{"compound": "Co3Pt", "space_group": "Pmmn", "method": "r2SCAN", "shear modulus [GPa]": 97, "Young's modulus [GPa]": 255}